DFT results

A neutral Si-on-Ni antisite in CoNi2Si6 (P-3m1) (36-atom cell) was studied in PBEsol, where its density of states within about 0.4 eV of the Fermi energy equals 0.262 states/eV per atom. A (110) slab of Ti2RuCu intermetallic (P4/mmm) (6.5 Å film) was studied in rev-vdW-DF2, where its electron work function equals 4.5 eV. Within PBEsol, the (11-20) surface of NaCrSe2 (R-3m) (5.6 Å film) is found to have an electron work function of 4.0 eV. Within MACE-MPA-0 (machine-learned potential), a (100) slab of Ru2PSb (Pmn2_1) (4.7 Å film) is found to have a specific surface energy of 1.3 J/m². Within PBEsol, a (001) slab of tungsten molybdenum silicide (WMo2Si6) (C222) (6.6 Å film) is found to have a specific surface energy of 2.3 J/m². A (11-20) slab of zirconium titanium nitride (ZrTiN2) (R-3m) (6.2 Å film) was studied in r2SCAN, where its nearest-neighbor distance averaged over all atoms equals 2.040 angstrom, its geometric slab thickness excluding atomic radii equals 4.605 angstrom and its shortest interatomic contact equals 1.961 angstrom. A neutral O vacancy (VO) in monoclinic NaOH (24-atom cell, from the pure elements) was studied in PBEsol, where its E_f equals 3.6 eV. An isolated sheet of 10H-PbI2 (2 layers) was studied in PBEsol, where its CBM depth below vacuum equals 4.0 eV. A (11-20) slab of cadmium mercury telluride (CdHgTe2) (P3m1) (6.8 Å film) was studied in PET-OMAD-S (machine-learned potential), where its specific surface energy equals 0.2 J/m². Ag5PS4 (Cmc2_1) was studied in PBE+rVV10L (remark: doubtful: it includes the strain energy of another functional's geometry), where its ΔHf equals -0.1 eV per atom. A (11-20) slab of gallium aluminum phosphide (GaAl4P5) (R3m) (3.9 Å film) was studied in HSE03, where its calculated bandgap energy equals 2.7 eV. When Mn3O4 (I41/amd) is measured, a = 5.76, c = 9.46 Å (hausmannite). manganese oxide (Mn3O4) (I4_1/amd) was studied in PBEsol, where its a-axis length equals 5.662 angstrom and its unit-cell edge length c equals 9.392 angstrom. Within PW91, an isolated sheet of tantalum chromium telluride (Ta3CrTe8) (remark: not the ground state) is found to have a density of states within about 0.4 eV of the Fermi energy of 0.488 states/eV per atom, a degree of spin polarisation around EF of 19.88 % and a maximum local spin moment of 2.422 μ_B. A (100) slab of titanium cobalt nickel silicide (TiCoNiSi6) (I4mm) (3.6 Å film) was studied in r2SCAN (remark: doubtful: it includes the strain energy of another functional's geometry), where its specific surface energy equals 1.5 J/m². Within LDA, a (100) slab of TaNbAsP (Imm2) (10.2 Å film) is found to have an electron work function of 4.9 eV. A neutral Nb-on-Ti antisite (NbTi) in titanium niobium nitride (TiNbN2) (I4_1/amd) (32-atom cell, from the pure elements) was studied in PBEsol, where its E_f equals 1.5 eV.